DFT results

With DFT (r2SCAN), we obtain for Zn in an interstitial position (Zn_i) in VN in #187 (remark: a structure wasn't relaxed in its final electronic state) a Bader charge on Zn of 0.30 e, a μ(Zn) of 0 μB, an Ω_rel of 16.6 Å3, a minimum Zn-N distance of 1.79 Å and a minimum Zn-V distance of 2.22 Å.

Calculations on the recoil ejection of Mo from the surface of pristine Mo(110) after an uptake of 1.2 N atoms nm⁻² (kick along the outward normal to the Mo atom, which has 10 Mo-Mo and 1 Mo-N bonds to the surface and lies 1.10 Å below the highest atom, 0.84 nm² cell at 0 K, one trajectory after a recoil of 9.643 eV) with r²SCAN molecular dynamics yield a local magnetic moment in the atomic spheres of the Mo at 109.72 fs of 4.26 μB, a local magnetic moment in the atomic spheres of the Mo at 137.79 fs of 4.40 μB, a local magnetic moment in the atomic spheres of the Mo at 177.09 fs of 4.50 μB and a local magnetic moment in the atomic spheres of the Mo at 233.23 fs of 4.55 μB.